Q: What does harmonic transition-state theory on rev-vdW-DF2 give for the reaction Si2Cl6* → 2 SiCl3* on Si-terminated NbSi2(10-12) precovered with 13.7 Si per nm² (1.53 nm² cell) (remark: this method missed its lab check on clean surfaces' barriers; the layer has a lower arrangement that the search missed; DFT didn't follow the whole path; may be too fast, as any rise to the separated fragments isn't counted)?
A: The log10(k1/s⁻¹), forward step, T = 200 °C is 5.8, the log10(k1/s⁻¹), forward step, T = 300 °C is 7.0, the log10(k1/s⁻¹), forward step, T = 400 °C is 7.8 and the log10 of the reactive sticking probability at 300 °C is -5.0.

Q: What does harmonic transition-state theory on RPBE//rev-vdW-DF2 give for the reaction H2* → 2 H* on Al-terminated Al3Ta(110) precovered with 15.8 Ta per nm² (1.4 nm² cell) (remark: an adsorbed state may be short-lived; it may split as it lands)?
A: The log10(k1/s⁻¹), forward step, T = 200 °C is 12.6, the log10(k1/s⁻¹), forward step, T = 300 °C is 12.5 and the log10(k1/s⁻¹), forward step, T = 400 °C is 12.5.

Task: estimate the harmonic transition-state theory on optB88-vdW//rev-vdW-DF2 result for the reaction CH3CH2I* → CH3CHI* + H* on Rh(111) precovered with 9.9 F per nm² (1.01 nm² cell) (remark: the same calculation in rev-vdW-DF2 missed its lab check on clean surfaces' barriers).
Answer: log10(k1/s⁻¹), forward step, T = 200 °C 4.3, log10(k1/s⁻¹), forward step, T = 300 °C 5.7 and log10(k1/s⁻¹), forward step, T = 400 °C 6.7

Task: estimate the harmonic transition-state theory on RPBE//rev-vdW-DF2 result for the reaction Ni(cyclo[CCHCHCHCH])(CH2CHCH2)* → Ni(CH2CHCH2)* + cyclo[CCHCHCHCH]* on Al-terminated NiAl(100) (remark: an adsorbate's ring lies on the surface, and has nearly left its metal; the saddle has no imaginary mode on a rigid slab; close to its periodic image, so may depend on the cell's size).
Answer: log10(k1/s⁻¹), forward step, T = 200 °C 7.8, log10(k1/s⁻¹), forward step, T = 300 °C 8.8 and log10(k1/s⁻¹), forward step, T = 400 °C 9.5

Task: estimate the harmonic transition-state theory on optB88-vdW//rev-vdW-DF2 result for the reaction NiCp(NO)* → Ni(cyclo[CCHCHCHCH])(NO)* + H* on Ni-terminated δ-Ni2Si(100) (axes b < a < c) precovered with 15.3 Si per nm² (1.05 nm² cell) (remark: the same calculation in rev-vdW-DF2 missed its lab check on clean surfaces' barriers; a lower path, on which other bonds change too, may exist).
Answer: log10(k1/s⁻¹), forward step, T = 200 °C -11.2, log10(k1/s⁻¹), forward step, T = 300 °C -7.1, log10(k1/s⁻¹), forward step, T = 400 °C -4.1 and log10 of the reactive sticking probability at 300 °C -1.3

Task: estimate the harmonic transition-state theory on r2SCAN+rVV10//rev-vdW-DF2 result for dissociation of adsorbed CH2 into CH* and H* on Al-terminated Ni2Al3(10-11) (remark: the same calculation in rev-vdW-DF2 missed its lab check on barriers).
Answer: log10(k1/s⁻¹), forward step, T = 200 °C 2.0, log10(k1/s⁻¹), forward step, T = 300 °C 4.0, log10(k1/s⁻¹), forward step, T = 400 °C 5.4 and 300 °C reverse rate constant per site at unit coverages, log10(k/s⁻¹) -3.9

Q: What does harmonic transition-state theory on rev-vdW-DF2 give for the loss of one I atom from adsorbed MoO2I2 to the Mo(321) surface, leaving MoO2I* and I*, at an oxygen precoverage of 10.8 atoms per nm² (1.11 nm² cell) (remark: this method missed its lab check on clean surfaces' barriers; the layer rearranges into a higher form than its reference, and a lower one may exist; it may split as it lands; may be too fast, as any rise to the separated fragments isn't counted)?
A: The log10(k1/s⁻¹), forward step, T = 200 °C is 8.0, the log10(k1/s⁻¹), forward step, T = 300 °C is 8.8 and the log10(k1/s⁻¹), forward step, T = 400 °C is 9.4.

Q: What does harmonic transition-state theory on RPBE//rev-vdW-DF2 give for the reaction CH3C(CH)CH* → CH3C(C)CH* + H* on Al/Cu-terminated θ-CuAl2(101) (remark: the surface itself rearranges)?
A: The log10(k1/s⁻¹), forward step, T = 200 °C is -1.1, the log10(k1/s⁻¹), forward step, T = 300 °C is 1.3 and the log10(k1/s⁻¹), forward step, T = 400 °C is 3.1.

Task: estimate the harmonic transition-state theory on RPBE//rev-vdW-DF2 result for *AlH3Cl + *RuCl3 → *RuHCl3 + *AlH2Cl on the mixed Al/Ru-terminated RuAl(110) surface (remark: the path may rise further; only an estimate, as no saddle converged).
Answer: log10(kf/s⁻¹) at 200 °C, per site at unit coverages 10.1, log10(kf/s⁻¹) at 300 °C, per site at unit coverages 10.5, log10(kf/s⁻¹) at 400 °C, per site at unit coverages 10.9 and 300 °C reverse rate constant per site at unit coverages, log10(k/s⁻¹) -1.3

Task: estimate the harmonic transition-state theory on RPBE//rev-vdW-DF2 result for the reaction Ti(CH3)Cl3* → Ti(CH2)Cl3* + H* on Al-terminated Al3Ti(110) precovered with 17.1 H per nm² (1.4 nm² cell) (remark: the search may have missed a lower arrangement of the layer; a lower path may have been missed; may be too fast, as any rise to the separated fragments isn't counted).
Answer: log10(k1/s⁻¹), forward step, T = 200 °C -2.6, log10(k1/s⁻¹), forward step, T = 300 °C 0.0 and log10(k1/s⁻¹), forward step, T = 400 °C 1.8

Task: estimate the harmonic transition-state theory on optB88-vdW//rev-vdW-DF2 result for the elementary reaction Ta(CH3O)5* + H* → Ta(CH3O)4* + CH3OH* on ε-TaN(10-11) with N termination (remark: the same calculation in rev-vdW-DF2 missed its lab check on barriers; the saddle is only one stage's, and another may be higher; DFT didn't follow the whole path).
Answer: log10(kf/s⁻¹) at 200 °C, per site at unit coverages -10.4, log10(kf/s⁻¹) at 300 °C, per site at unit coverages -6.1, log10(kf/s⁻¹) at 400 °C, per site at unit coverages -3.1 and 300 °C reverse rate constant per site at unit coverages, log10(k/s⁻¹) -1.3

Q: What does harmonic transition-state theory on r2SCAN+rVV10//rev-vdW-DF2 give for the reaction Ru(EtCp)(dmpd)* → Ru(EtCp)* + dmpd* on Ru(10-15) (dmpd: 2,4-dimethylpentadienyl) (remark: the same calculation in rev-vdW-DF2 missed its lab check on barriers)?
A: The log10(k1/s⁻¹), forward step, T = 200 °C is 10.5, the log10(k1/s⁻¹), forward step, T = 300 °C is 10.9 and the log10(k1/s⁻¹), forward step, T = 400 °C is 11.3.

Task: estimate the harmonic transition-state theory on rev-vdW-DF2 result for *CH3OH → *CH2OH + *H on the Si/Ti-terminated Ti5Si3(0001) facet (remark: this method missed its lab check on barriers; the program warned about an electronic state).
Answer: log10(k1/s⁻¹), forward step, T = 200 °C 6.6, log10(k1/s⁻¹), forward step, T = 300 °C 7.6, log10(k1/s⁻¹), forward step, T = 400 °C 8.2, 300 °C reverse rate constant per site at unit coverages, log10(k/s⁻¹) -7.5 and log10 of the reactive sticking probability at 300 °C -0.1

Q: What does harmonic transition-state theory on rev-vdW-DF2 give for the formation of Mo(PF3)* and NH2* from Mo(NH2)(PF3)* on the Mo/N-terminated (001) facet of β-phase Mo2N (remark: this method missed its lab check on barriers; only an estimate, as no saddle converged)?
A: The log10(k1/s⁻¹), forward step, T = 200 °C is 6.8, the log10(k1/s⁻¹), forward step, T = 300 °C is 8.0 and the log10(k1/s⁻¹), forward step, T = 400 °C is 8.8.

Q: What does harmonic transition-state theory on RPBE//rev-vdW-DF2 give for the reaction AlCpI* → Al(Cp)* + I* on Al/Ir-terminated IrAl(110) (remark: an adsorbate's ring lies on the surface, and has nearly left its metal; the saddle has no imaginary mode on a rigid slab; close to its periodic image, so may depend on the cell's size)?
A: The log10(k1/s⁻¹), forward step, T = 200 °C is 2.0, the log10(k1/s⁻¹), forward step, T = 300 °C is 3.8 and the log10(k1/s⁻¹), forward step, T = 400 °C is 5.0.

Task: estimate the harmonic transition-state theory on r2SCAN+rVV10//rev-vdW-DF2 result for the reaction Pt(MeCp)* + O* → Pt(cyclo[C(CH2)CHCHCHCH])* + OH* on Pt(111) (remark: the same calculation in rev-vdW-DF2 missed its lab check on barriers; the barrier may be too low, as DFT didn't follow the whole path).
Answer: log10(kf/s⁻¹) at 200 °C, per site at unit coverages 2.6, log10(kf/s⁻¹) at 300 °C, per site at unit coverages 4.3 and log10(kf/s⁻¹) at 400 °C, per site at unit coverages 5.5